DFT results

| Formula | Symmetry | Method | Result |
|---|---|---|---|
| CuSb2 | Pnnm | r²SCAN | density 7.36 g/cm³; energy above competing phases 88 meV/atom; cohesive energy 2.91 eV/atom; states at Fermi level 0.42 per eV per atom |
| GaHfSe3 | P6_3/mmc | r2SCAN+rVV10 | density 6.48 g/cm³; energy above competing phases 0 meV/atom; cohesive energy 4.76 eV/atom |
| Hf2PbB3 | P-3m1 | r²SCAN | density 11.69 g/cm³; cohesive energy 6.46 eV/atom; states at Fermi level 0.282 per eV per atom |
| Ga2Al2C | R-3m | r²SCAN | density 4.90 g/cm³; energy above competing phases 69 meV/atom; cohesive energy 4.13 eV/atom; states at Fermi level 0.22 per eV per atom |
| LiCu5Mg3Zn4Al4Se16 | P1 | r²SCAN | density 4.55 g/cm³; cohesive energy 3.51 eV/atom |
| Sr2Cu2CoO2S2 | I4/mmm | r²SCAN | density 5.44 g/cm³; energy above competing phases 59 meV/atom; cohesive energy 4.63 eV/atom |
| LiPdBi | P6_3/mmc | r2SCAN+rVV10 | density 9.33 g/cm³; energy above competing phases 25 meV/atom; cohesive energy 3.30 eV/atom; states at Fermi level 0.32 per eV per atom |
| TaPt | Pmma | PBEsol | density 19.58 g/cm³; energy above competing phases 18 meV/atom; states at Fermi level 0.79 per eV per atom |
| NbNiAg | P4/nmm | r²SCAN | density 9.42 g/cm³; energy above competing phases 199 meV/atom; cohesive energy 4.58 eV/atom; states at Fermi level 0.52 per eV per atom |
| Ti4AuAl11 | I4/mmm | r²SCAN | density 4.60 g/cm³; energy above competing phases -7 meV/atom; cohesive energy 4.33 eV/atom; states at Fermi level 0.40 per eV per atom |
| ZnAl3SnP5 | P1 | r²SCAN | density 3.27 g/cm³; energy above competing phases 6 meV/atom; cohesive energy 3.79 eV/atom |
| CdZnSi2As4 | I-4 | r2SCAN+rVV10 | density 4.94 g/cm³; energy above competing phases 11 meV/atom; cohesive energy 3.33 eV/atom |
| Ba2AlSe3 | R-3c | r2SCAN+rVV10 | density 4.63 g/cm³; energy above competing phases 117 meV/atom; cohesive energy 4.53 eV/atom |
| Ca2Rh2Hg | Immm | r²SCAN | density 7.54 g/cm³; energy above competing phases 52 meV/atom; cohesive energy 3.56 eV/atom; states at Fermi level 0.50 per eV per atom |
| Fe2Pd5Au2 | C2/m | r²SCAN | density 12.70 g/cm³; cohesive energy 4.18 eV/atom; states at Fermi level 0.435 per eV per atom |
| In16Sn16O55Se | P-43m | r²SCAN | density 7.14 g/cm³; energy above competing phases 110 meV/atom; cohesive energy 4.56 eV/atom |